DFT results

rutile GeO<sub>2</sub>, Zn replacing Ge (Zn<sub>Ge</sub>), charge -1, spin 1/2, about D2h symmetry, nucleus: O with 2 Ge at 1.80 Å and 1 Zn at 2.02 Å, 2.02 Å from the atom with the most spin, mean of 2 alike by HSE06 -> isotropic hyperfine parameter a for ¹⁷O 7.11 MHz, A<sub>dip</sub>(¹⁷O) (A∥ = A<sub>iso</sub> + 2A_dip) 0.14 MHz, C<sub>Q</sub>(¹⁷O) 7.01 MHz, EFG asymmetry parameter η 0.70, spin density integrated over the atom's Voronoi cell -0.004 electrons, s-orbital spin population in the atom's PAW sphere -0.001 electrons
clean AlN(10-10) surface, surface Al atom (bonded to 4 N, and to W of the adsorbate; 1.1 Å below the adsorbate-free surface's top heavy atom) beside reacted W(NtBu)2(NMe2)2 (split into C10H24N3W (on Al and N) and C2H6N (on Al)), coverage 0.59 per nm² by r2SCAN ΔSCF on r2SCAN+rVV10 geometries (remark: its lab check passed, but had no case like this; its calibration, in a metal, may not carry over; other products may be lower) -> Al 2p3/2 BE (vs. E<sub>vac</sub> of the adsorbate-free surface, one-point calibration to experiment) 77.68 eV
gas-phase ligand exchange CoCl2 + Al(N(CH3)2)3 → Co(N(CH3)2)Cl + Al(N(CH3)2)2Cl by ωB97X-D3(BJ) -> distance between the Co and Cl atoms of the reacting bond in the first reactant 2.09 Å, Mayer bond index for the Co-Cl bond that reacts in the first reactant 1.13, atomic charge of Co in the first reactant from Hirshfeld population analysis 0.44 e, R_Al–N (reacting bond in reactant 2) 1.78 Å, Mayer bond order (MBO) of the reactive Al–N bond in the second reactant 1.11, net atomic charge of Al in the second reactant from Hirshfeld analysis 0.58 e
a-InGaZnO (In:Ga:Zn = 3:2:1), O atom (bonded to 2 In and 1 Ga; 3.56 Å from the defect) at an O vacancy holding two H (charge +2; as one H on metal and a hydroxyl; the missing O was bonded to 2 In and 1 Ga; nearest metals In at 2.0 Å, In at 2.1 Å, Ga at 2.8 Å, Ga at 3.0 Å and Ga at 3.4 Å) by r²SCAN (remark: not checked against measurements; a learned potential made the glass; without the cell's charged background, about 0.2 eV higher per unit of positive charge; with the core hole its sign may differ) -> O 1s binding energy shift without final-state effects, relative to the O average in the defect-free film -0.09 eV, ΔE<sub>B</sub>(O 1s, initial state) with respect to the same site in the defect-free cell -0.04 eV
aqueous Ge(OH)<sub>3</sub>-OGe(OH)<sub>3</sub> + OH⁻ reaction (Ge–O cleavage, GeO<sub>2</sub> cluster model), no further explicit waters, etchant at 1 mol/L, associative path by LC-ωPBE-D3(BJ)/SMD//B3LYP-D4 (remark: this method missed its lab check; with so few waters the barrier may be far off) -> ΔG‡(25 °C, largest rise from reactants or any earlier minimum) 33.5 kJ/mol, log10 of the Eyring rate constant per bond (s⁻¹) at 25 °C and 1 M etchant 6.9
amorphous Ga-Zn oxide (Ga:Zn = 1:5), O atom (neighbours Zn at 1.95 Å (which has 4 O), Zn at 1.97 Å (4 O), Zn at 2.01 Å (4 O), Ga at 2.05 Å (3 O); 2.4 Å from the defect) at an O vacancy holding one H (charge -1; as H on metal; the missing O was bonded to 2 Ga and 1 Zn; nearest metals Ga at 1.4 Å, Ga at 1.6 Å, Zn at 1.7 Å, Zn at 3.2 Å and Zn at 3.3 Å) by LAK ΔSCF on r2SCAN geometries (remark: not checked against measurements; a learned potential made the glass; it may ionize in a larger cell; metals trap two of the electrons, and in HSE06 such forms are almost never as stable as charge +1; without the cell's charged background, about 0.2 eV higher per unit of positive charge) -> O 1s core-level binding energy shift relative to the O average in the defect-free film -0.37 eV
Sn atom inserted into amorphous SiBCN containing 8% H, charge +2, Fermi level at mid-gap, mean over cells' lowest sites by r2SCAN+rVV10 on r2SCAN geometries (remark: not checked against measurements; the glass is a bond-switching model; the guest binds to a flaw of the glass in some cells; the glass settled further in some cells) -> solution energy with bulk tin as the reference state 1.45 eV, solution energy relative to a free Sn atom -1.93 eV
tungstenite (S<sub>2</sub>W) (space group P6<sub>3</sub>/mmc, No. 194), vacancy–H defect pair (V<sub>W</sub>–H<sub>i</sub>), 2H polytype, at the measured lattice, charge -2, Cs symmetry, local vibrational mode: the 3rd highest of 3, a bend or wag of H across its bond to S by GGA-PBEsol -> harmonic frequency 640 cm-1
Zn on Al's site near the interface of amorphous Al2O3 on amorphous In3GaZn2O8, 0.3 Å into the amorphous In3GaZn2O8 from interface 1, at a site bonded to 5 O, Fermi level at the VBM of amorphous In3GaZn2O8, against hcp Zn and fcc Al by HSE06 (remark: one site in one model; a hybrid's energy for a metal is a doubtful reference; not checked against measurements) -> formation energy of the defect with charge q = 0 5.72 eV, formation energy of the defect with charge q = -1 6.75 eV
solid Bi(C15H39N4Si3) (C15H39N4Si3 has SMILES C[Si](C)(C)[N-]CCN(CC[N-][Si](C)(C)C)CC[N-][Si](C)(C)C), molecular crystal, space group R-3, 2 formula units per primitive cell by r2SCAN+rVV10//rev-vdW-DF2 (remark: the same calculation in rev-vdW-DF2 missed its lab check on differences between like compounds) -> electronic sublimation energy (no vibrational corrections) 143.3 kJ/mol, molar enthalpy of sublimation at T = 298 K 139.5 kJ/mol
O vacancy near the interface of orthorhombic HfO<sub>2</sub>(100) on amorphous SiO<sub>2</sub>, 4.6 Å into the amorphous SiO2 from interface 2, at a site bonded to 2 Si, Fermi level at the VBM of orthorhombic HfO2, against O2 molecules by HISS (remark: one site in one model; not checked against measurements) -> formation energy of the defect with charge q = +1 4.29 eV, formation energy of the defect with charge q = 0 5.71 eV
Ta diffusion along the Σ3 (112)[1-10] symmetric tilt grain boundary in bcc Mo by GGA-PBEsol (remark: the same calculation in r2SCAN missed its lab check) -> energy penalty for substitutional occupancy by Ta relative to its most stable state there 0.00 eV, E(Ta_Mo + V_Mo pair) − E(most stable Ta state there) 2.62 eV
low-density SiO<sub>2</sub> glass, reaction Si-O + NH3 → Si-NH2 + H-O of one molecule with one Si-O bond, at one 1.63 Å bond picked as typical, with the attacked Si bonded to 4 O, and the leaving O to 2 Si at an angle of 127° to the bond, in the product by r2SCAN+rVV10 (remark: the glass is a bond-switching model) -> Bader charge on the attacked Si atom 3.22 e, net Bader charge on the departing O -1.51 e, net Bader charge on the reacting molecule's N -1.59 e, Bader charge on the transferred H atom 0.66 e
reaction of adsorbed Ir(acac) with adsorbed H to give adsorbed Ir and adsorbed Hacac on Ir(100), Hacac: acetylacetone (enol), acac: acetylacetonate by RPBE//rev-vdW-DF2 (remark: this method puts whole depositions too far uphill) -> Δ<sub>r</sub>E for separately adsorbed species 0.17 eV
reaction Hf(cyclo[CCHCHCHCH])(NH)Cl* → Hf(cyclo[CCHCHCHCH])Cl* + NH* on Hf/N-terminated HfN(100) by RPBE//rev-vdW-DF2 -> activation energy from the adsorbed reactant 2.08 eV
amorphous Ni<sub>50</sub>Zr<sub>50</sub> with one Zr atom replaced by Sn, mean over sites by PBEsol on r2SCAN geometries (remark: not checked against measurements; a learned potential made the glass; only 2 sites gave a value) -> formation energy of the substitutional atom, bulk Sn and Zr references -0.56 eV
AlOs (space group Pm-3m, No. 221), Na replacing Os (Na<sub>Os</sub>), rich limits set by the pure elements or spontaneous vacancies, ignoring other compounds by RPBE on r2SCAN geometries (remark: not checked against measurements) -> Na impurity formation energy in the Os-rich limit, referenced to bulk Na 2.29 eV, Na impurity formation energy in the Al-rich limit, referenced to bulk Na 1.57 eV
AsGa (space group F-43m, No. 216), tin on the gallium sublattice at the As-core 90° Shockley partial dislocation, Burgers vector 1/6⟨112⟩, line along ⟨110⟩, glide plane (111), core structure: glide set, with the double-period reconstruction, one defect per 16.0 Å of line by r²SCAN (remark: this method missed its lab check in Si; includes the potential of a charged line, which depends on the cell) -> defect–dislocation interaction energy, attraction counted as positive, Fermi energy 0.2 eV above the valence band edge -0.07 eV, defect–dislocation interaction energy, attraction counted as positive, Fermi energy 0.82 eV above the valence band edge 1.31 eV
a Si vacancy near the interface of Al2O3 on Si(001), 4.6 Å into the Si from interface 2, the lower (001) face of Si against Al2O3, at a site bonded to 4 Si by HISS (remark: one site in one model; a nearby site is lower; a lower state of another sort isn't counted; not converged with the cell's size; the same calculation in HSE06 missed its lab check) -> effective correlation energy U_eff at charge state -1 0.30 eV, effective correlation energy U_eff at charge state -2 0.61 eV
wurtzite GaN (space group P6<sub>3</sub>mc, No. 186), Mg–Mg defect pair (Mg<sub>Ga</sub>–Mg<sub>Ga</sub>), charge -1, spin 1/2, about Cs symmetry, nucleus: Ga with 4 N at 1.93 to 1.95 Å, 1.93 Å from the atom with the most spin, mean of 2 alike by r2SCAN on HSE06 geometries (remark: the isotropic part lacks core polarization; in a test radical the isotropic part was over 25% off the all-electron value) -> gallium-69 contact hyperfine constant -88.9 MHz, b(⁶⁹Ga) (axial hf term, A∥ = a + 2b) -2.18 MHz
CuI (space group F-43m), in tension along [100], other stresses relaxed by GGA-PBEsol (remark: past the first instability in r2SCAN) -> true stress at 30% tensile strain 10.6 GPa, true stress at 32.5% tensile strain 11.4 GPa, true stress at 35% tensile strain 12.1 GPa, true stress at 37.5% tensile strain 12.8 GPa, true stress at 40% tensile strain 13.5 GPa, true stress at 42.5% tensile strain 14.0 GPa
transition state of the gas-phase reaction CoCp(CO)2 + SiF(OSiH3)3 → CoF(CO)2 + Si(OSiH3)3(cyclo[CHCHCHCHCH]), triplet path, step 1 of 2; second reactant: a molecular model of a fluoride; surface modeled: silica by ωB97X-D3(BJ) (remark: another of the model's groups binds in the highest saddle, which may lie too low) -> Co–C distance (bond broken in the reaction) 2.23 Å, MBO of the Co–C bond that breaks in the reaction 0.76, Si–F distance (bond broken in the reaction) 1.69 Å, MBO of the Si–F bond that breaks in the reaction 0.93, distance between the Co and F atoms that become bonded in the reaction 3.04 Å, Co-F Mayer bond order (bond formed by the reaction) 0.03
SiO2 on Si(001), Si dangling bond (backed by three Si, a model of the Pb1 centre) with added O (charge 0; spin moment 1 μB; 0.6 Å into the Si from the interface; nearest its centre are O at 0.8 Å, Si at 0.8 Å and Si at 2.3 Å) in a stack by PBEsol on HSE06 geometries (remark: atoms' shifts narrowly missed their lab check; one small model of the interface; the defect has rebonded away from its first site) -> initial-state contribution to the defect-induced Si 2p binding-energy shift of an atom 0.8 Å from the defect's center 0.53 eV, initial-state contribution to the defect-induced Si 2p binding-energy shift of an atom 2.3 Å from the defect's center 0.43 eV, initial-state contribution to the defect-induced Si 2p binding-energy shift of an atom 2.7 Å from the defect's center -0.10 eV, initial-state contribution to the defect-induced Si 2p binding-energy shift of an atom 2.8 Å from the defect's center -0.05 eV, defect-induced O 1s BE shift without final-state effects (mean of 2 atoms 3.5 Å from the defect center) 0.01 eV, initial-state contribution to the defect-induced O 1s binding-energy shift of an atom 3.6 Å from the defect's center 0.04 eV
substitutional Cl on the O site in amorphous Ga-Zn-O (Ga:Zn = 1:2), at an O site originally bonded to Ga at 1.86 Å, Ga at 1.88 Å, Zn at 1.96 Å by HISS (remark: a learned potential made the glass; not checked against measurements; one site in one model; includes a lasting rearrangement of the glass) -> Fermi level, counted upwards from the conduction band minimum, at which the ion takes two electrons and parts into a neutral O vacancy and a distant ion (charge +1) -0.33 eV
Si-doped diamond (Fd-3m) with [Si] = 5.5×10²¹ cm⁻³ (3.12 at.% on C sites), periodic array of neutral dopants, at the undoped r2SCAN lattice, no spin-orbit coupling by LAK on r2SCAN geometries (remark: the same calculation in HSE06 missed its lab check) -> computed shift in bandgap energy from the undoped to the doped crystal (host-like band edges) -0.316 eV
hydroxylated m-HfO<sub>2</sub>(-111) slab with 2.3 singly coordinated and 2.3 bridge-bonded OH groups per nm² of surface, surface Hf atom (bonded to 6 O, and to N of the adsorbate; 1.5 Å below the adsorbate-free surface's top heavy atom; one of 2 alike) beside the adsorbed product of the step O-Hf(NEtMe)3* + O → O-Hf(NEtMe)2(NMeCHMe)* + OH (earlier: Hf(NEtMe)4 binds at O-H and loses NEtMe as HNEtMe), coverage 0.76 per nm² by r2SCAN on r2SCAN+rVV10 geometries (remark: the product may have lower forms; less sure, as electrons probably drifted into a level that the hole pulls down) -> Q<sub>Bader</sub> of Hf (final state, incl. core-hole charge) 2.62 e, m<sub>spin</sub> at the Hf site (core hole present) 0.37 Bohr magnetons
C (space group Fd-3m, No. 227), O–Sn defect pair (O<sub>C</sub>–Sn<sub>C</sub>), in its lowest form at each charge by HSE06 -> formation energy relative to the unstrained crystal at -1.5% hydrostatic volume strain, defect charge 0 788 meV, formation energy relative to the unstrained crystal at +1.5% hydrostatic volume strain, defect charge 0 -770 meV, formation energy relative to the unstrained crystal at -2% biaxial strain in the (001) plane, most stable orientation, defect charge 0 1181 meV, formation energy relative to the unstrained crystal at +2% biaxial strain in the (001) plane, most stable orientation, defect charge 0 -2114 meV, formation enthalpy change of the defect in charge state 0 with uniaxial loading along [110] to -1% strain, preferred orientation 182 meV, formation enthalpy change of the defect in charge state 0 with uniaxial loading along [110] to +1% strain, preferred orientation -628 meV
O vacancy near the interface of m-ZrO<sub>2</sub>(001) on a-SiO<sub>2</sub>, 3.5 Å into the monoclinic ZrO2 from interface 2, at a site bonded to 3 Zr by HSE06 (remark: one site in one model) -> total spin magnetic moment (q = 0) 0.00 Bohr magnetons, closest Zr–Zr distance across the vacancy at charge 0 3.16 Å
elementary step SiF(CH<sub>3</sub>)<sub>3</sub>* + * → SiF(CH<sub>3</sub>)<sub>2</sub>* + CH<sub>3</sub>* on W(110) by optB88-vdW//rev-vdW-DF2 (remark: the same calculation in rev-vdW-DF2 missed its lab check; a lower path, on which other bonds change too, may exist; only an estimate, as no saddle converged) -> activation energy from the adsorbed reactant 1.36 eV, transition-state energy relative to the gas-phase reactant 0.72 eV
C_P-doped InAlP<sub>2</sub> (P-4m2) at 3.12% site fraction, 6.8×10²⁰ C/cm³, ordered alloy, periodic array of neutral dopants, at the undoped r2SCAN lattice, no spin-orbit coupling by TASK on r2SCAN geometries (remark: not checked against measurements) -> VBM position above E<sub>F</sub> in the charged, jellium-compensated undoped cell with the same hole count 0.218 eV
uncovered, distorted (100) face of TaN in its cubic phase, surface Ta atom (bonded to 5 N, and to Cl and W of the adsorbate; 0.4 Å below the adsorbate-free surface's top heavy atom; one of 2 alike) beside intact adsorbed WCl5, coverage 0.65 per nm² by PBEsol ΔSCF on r2SCAN+rVV10 geometries (remark: its lab check passed, but had no case like this; the thin slab distorts; the surface is metastable, as it has a lower form; the slab is probably too thin, so it may be 0.4 eV off; its calibration, in a metal, may not carry over) -> Ta 4f7/2 BE (vs. E<sub>F</sub>, one-point calibration to experiment) 23.86 eV
anatase TiO2 (space group I41/amd), Ge on Ti's site, net spin 1 μB at charge +1 and 0 μB at charge 0 by r²SCAN (remark: one charge would lose its carrier to a band; from an extrapolated curve; such barriers missed their lab check, and real ones can be far lower) -> nonradiative electron capture barrier in the Marcus approximation, charge state +1 before capture 0.96 eV